First-principles data

niobium disulfide (P6<sub>3</sub>/mmc) ([11-20] axis strained uniaxially by -2%) was studied in rev-vdW-DF2, where its DOS within ~0.4 eV of E<sub>F</sub> equals 0.579 states/eV per atom. Y6Ag4AlGa (C2/m) (+0.8% biaxial strain in the (010) plane) was studied in BEEF-vdW, where its DOS within ~0.4 eV of E<sub>F</sub> equals 0.915 states/eV per atom. Within vdW-DF2, Mo<sub>3</sub>Se<sub>8</sub>Ta (Imm2) is found to have a DOS within ~0.4 eV of E<sub>F</sub> of 0.341 states/eV per atom. AgCuNi<sub>8</sub>Sn<sub>2</sub> (P3m1) was studied in vdW-DF-cx, where its DOS within ~0.4 eV of E<sub>F</sub> equals 1.167 states/eV per atom. Within TASK, ZrRe2Pd9 (P4/mmm) is found to have a DOS within ~0.4 eV of E<sub>F</sub> of 0.389 states/eV per atom, a spin polarisation near the Fermi level of 72.59 % and a maximum site-projected spin moment of 2.792 Bohr magnetons. Ga<sub>2</sub>MgMnRu<sub>4</sub> (P4/mmm) (P4/mmm ordering, 67% unlike pairs) was studied in OFR2, where its DOS within ~0.4 eV of E<sub>F</sub> equals 0.812 states/eV per atom, its spin polarisation near the Fermi level equals 10.71 % and its maximum site-projected spin moment equals 2.578 Bohr magnetons. CoNi<sub>4</sub>PdPt<sub>2</sub>Si<sub>4</sub> (Amm2) (+1% (001) biaxial strain, out-of-plane dimension fixed) was studied in SOGGA11, where its DOS within ~0.4 eV of E<sub>F</sub> equals 0.462 states/eV per atom, its E<sub>strain</sub> equals 1.976 meV atom⁻¹ and its average in-plane normal stress (+ tensile, − compressive) equals 3.494 GPa. Within PBEsol, Ba<sub>3</sub>MnO<sub>6</sub>Sb<sub>2</sub> (P-3m1) (under 3 GPa pressure) is found to have a DOS within ~0.4 eV of E<sub>F</sub> of 0.189 states/eV per atom, a spin polarisation near the Fermi level of 26.47 % and a maximum site-projected spin moment of 3.927 Bohr magnetons. AlCaGaMg<sub>5</sub> (C2/c) was studied in HSE06, where its DOS within ~0.4 eV of E<sub>F</sub> equals 0.314 states/eV per atom. InMg<sub>8</sub>Pd<sub>2</sub>Pt<sub>4</sub>Zn (P2/m) was studied in BEEF-vdW, where its DOS within ~0.4 eV of E<sub>F</sub> equals 0.326 states/eV per atom. Within r2SCAN, Ta7Co6 (R-3m) (+1% uniaxial strain along [0001]) is found to have a DOS within ~0.4 eV of E<sub>F</sub> of 0.997 states/eV per atom, an E<sub>strain</sub> of 1.484 meV atom⁻¹ and a uniaxial stress (+ tensile, − compressive) of 3.306 GPa. In the lab, unstrained MnB2 (P6/mmm) shows an ordered moment of 2.6 μB (for Mn, 77 K). manganese diboride (P6/mmm) ([0001] axis strained uniaxially by +1.2%) was studied in HSE06, where its DOS within ~0.4 eV of E<sub>F</sub> equals 0.065 states/eV per atom and its maximum site-projected spin moment equals 3.297 Bohr magnetons. Within LDA, ordered Si<sub>1.5</sub>Sn<sub>0.5</sub>C (P3m1) ((0001) in-plane biaxial strain of +0.75%) is found to have a DOS within ~0.4 eV of E<sub>F</sub> of 0.122 states/eV per atom. Within PBEsol, Mn<sub>2</sub>Pd<sub>3</sub>Pt<sub>3</sub> (P1) (in the Mn<sub>2</sub>Pt<sub>3</sub>Ni<sub>3</sub> lattice) is found to have a DOS within ~0.4 eV of E<sub>F</sub> of 0.852 states/eV per atom and a maximum site-projected spin moment of 3.007 Bohr magnetons. MnPb<sub>2</sub> (I4/mcm) (in the MnSn<sub>2</sub> lattice) was studied in PBEsol, where its DOS within ~0.4 eV of E<sub>F</sub> equals 0.641 states/eV per atom, its spin polarisation near the Fermi level equals -18.98 %, its maximum site-projected spin moment equals 2.357 Bohr magnetons, its magnetocrystalline anisotropy energy (positive for an easy axis) equals -0.043 meV atom⁻¹, its magneto-crystalline anisotropy energy (MAE) per volume (positive values favour an easy axis) equals -0.368 MJ/m³ and its μ<sub>orb</sub> of the most magnetic element equals 0.060 Bohr magnetons. IrCo3Ni (Imm2) was studied in r2SCAN, where its DOS within ~0.4 eV of E<sub>F</sub> equals 1.013 states/eV per atom, its Voigt–Reuss–Hill shear modulus equals 103.3 GPa, its E<sub>Hill</sub> equals 268.2 GPa, its maximum site-projected spin moment equals 2.017 Bohr magnetons, its Poisson's ratio (Hill) equals 0.299 and its polycrystalline longitudinal sound velocity equals 5.413 km s⁻¹.